compound & symmetry & method & calculated direct gap E$_{g}$,dir [eV] \\
\hline
ScAgSe2 & P3m1 & TASK & 2.386 \\